Calculated properties

gaseous ZrCpF2, name: (cyclopentadienyl)difluorozirconium
functional: G0W0@ωB97X-D3(BJ)//ωB97X-D3(BJ)
remark: not checked against measurements
electron binding energy of occupied level 1, numbered downward from the highest with degenerate levels taken together: 6.8 eV
electron binding energy of occupied level 2, numbered downward from the highest with degenerate levels taken together: 9.6 eV
electron binding energy of occupied level 3, numbered downward from the highest with degenerate levels taken together: 9.8 eV
electron binding energy of occupied level 4, numbered downward from the highest with degenerate levels taken together: 13.7 eV
electron binding energy of occupied level 5, numbered downward from the highest with degenerate levels taken together: 13.8 eV
electron binding energy of occupied level 6, numbered downward from the highest with degenerate levels taken together: 13.8 eV

gaseous InCl3(PMe3), name: trichloro(trimethylphosphine)indium
functional: G0W0@ωB97X-D3(BJ)//ωB97X-D3(BJ)
electron binding energy of occupied level 1, numbered downward from the highest with degenerate levels taken together: 10.2 eV

gaseous InCl2I, name: dichloroiodoindium
functional: G0W0@ωB97X-D3(BJ)//ωB97X-D3(BJ)
electron binding energy of occupied level 1, numbered downward from the highest with degenerate levels taken together: 10.6 eV

gaseous CuCp(C2Me2), name: (2-butyne)(cyclopentadienyl)copper
functional: G0W0@ωB97X-D3(BJ)//ωB97X-D3(BJ)
remark: not checked against measurements
electron binding energy of occupied level 1, numbered downward from the highest with degenerate levels taken together: 7.1 eV
electron binding energy of occupied level 2, numbered downward from the highest with degenerate levels taken together: 7.4 eV
electron binding energy of occupied level 3, numbered downward from the highest with degenerate levels taken together: 9.1 eV
electron binding energy of occupied level 4, numbered downward from the highest with degenerate levels taken together: 9.5 eV
electron binding energy of occupied level 5, numbered downward from the highest with degenerate levels taken together: 9.6 eV
electron binding energy of occupied level 6, numbered downward from the highest with degenerate levels taken together: 9.9 eV

gaseous YCl2(SMe), name: dichloro(methanethiolato)yttrium
functional: G0W0@ωB97X-D3(BJ)//ωB97X-D3(BJ)
remark: not checked against measurements
electron binding energy of occupied level 1, numbered downward from the highest with degenerate levels taken together: 9.5 eV
electron binding energy of occupied level 2, numbered downward from the highest with degenerate levels taken together: 9.9 eV
electron binding energy of occupied level 3, numbered downward from the highest with degenerate levels taken together: 11.7 eV
electron binding energy of occupied level 4, numbered downward from the highest with degenerate levels taken together: 11.9 eV
electron binding energy of occupied level 5, numbered downward from the highest with degenerate levels taken together: 12.1 eV
electron binding energy of occupied level 6, numbered downward from the highest with degenerate levels taken together: 12.6 eV

gaseous CF3CH2OCF2CHF2, name: 1,1,2,2-tetrafluoroethyl 2,2,2-trifluoroethyl ether
functional: G0W0@ωB97X-D3(BJ)//ωB97X-D3(BJ)
electron binding energy of occupied level 1, numbered downward from the highest with degenerate levels taken together: 12.9 eV
electron binding energy of occupied level 2, numbered downward from the highest with degenerate levels taken together: 13.5 eV
electron binding energy of occupied level 3, numbered downward from the highest with degenerate levels taken together: 14.1 eV
electron binding energy of occupied level 4, numbered downward from the highest with degenerate levels taken together: 15.4 eV
electron binding energy of occupied level 5, numbered downward from the highest with degenerate levels taken together: 15.7 eV
electron binding energy of occupied level 6, numbered downward from the highest with degenerate levels taken together: 15.8 eV

gaseous Ru(CO)3(PH3), name: tricarbonyl(phosphine)ruthenium
functional: G0W0@ωB97X-D3(BJ)//ωB97X-D3(BJ)
remark: not checked against measurements
electron binding energy of occupied level 1, numbered downward from the highest with degenerate levels taken together: 7.6 eV
electron binding energy of occupied level 2, numbered downward from the highest with degenerate levels taken together: 7.8 eV
electron binding energy of occupied level 3, numbered downward from the highest with degenerate levels taken together: 8.5 eV
electron binding energy of occupied level 4, numbered downward from the highest with degenerate levels taken together: 9.5 eV
electron binding energy of occupied level 5, numbered downward from the highest with degenerate levels taken together: 11.8 eV
electron binding energy of occupied level 6, numbered downward from the highest with degenerate levels taken together: 14.0 eV

gaseous GaF(NH2), name: amidofluorogallium
functional: G0W0@ωB97X-D3(BJ)//ωB97X-D3(BJ)
remark: not checked against measurements
electron binding energy of occupied level 1, numbered downward from the highest with degenerate levels taken together: 9.1 eV
electron binding energy of occupied level 2, numbered downward from the highest with degenerate levels taken together: 10.3 eV
electron binding energy of occupied level 3, numbered downward from the highest with degenerate levels taken together: 10.6 eV
electron binding energy of occupied level 4, numbered downward from the highest with degenerate levels taken together: 13.6 eV
electron binding energy of occupied level 5, numbered downward from the highest with degenerate levels taken together: 13.8 eV
electron binding energy of occupied level 6, numbered downward from the highest with degenerate levels taken together: 13.8 eV

gaseous WPhCl5, name: pentachloro(phenyl)tungsten
functional: G0W0@ωB97X-D3(BJ)//ωB97X-D3(BJ)
remark: not checked against measurements
electron binding energy of occupied level 1, numbered downward from the highest with degenerate levels taken together: 9.2 eV
electron binding energy of occupied level 2, numbered downward from the highest with degenerate levels taken together: 9.5 eV
electron binding energy of occupied level 3, numbered downward from the highest with degenerate levels taken together: 10.4 eV
electron binding energy of occupied level 4, numbered downward from the highest with degenerate levels taken together: 11.0 eV
electron binding energy of occupied level 5, numbered downward from the highest with degenerate levels taken together: 11.7 eV
electron binding energy of occupied level 6, numbered downward from the highest with degenerate levels taken together: 12.2 eV

gaseous BMe2(dmae), name: (2-dimethylaminoethoxy)dimethylborane
functional: G0W0@ωB97X-D3(BJ)//ωB97X-D3(BJ)
electron binding energy of occupied level 1, numbered downward from the highest with degenerate levels taken together: 8.9 eV
electron binding energy of occupied level 2, numbered downward from the highest with degenerate levels taken together: 10.4 eV
electron binding energy of occupied level 3, numbered downward from the highest with degenerate levels taken together: 10.8 eV
electron binding energy of occupied level 4, numbered downward from the highest with degenerate levels taken together: 11.0 eV
electron binding energy of occupied level 5, numbered downward from the highest with degenerate levels taken together: 12.5 eV
electron binding energy of occupied level 6, numbered downward from the highest with degenerate levels taken together: 12.9 eV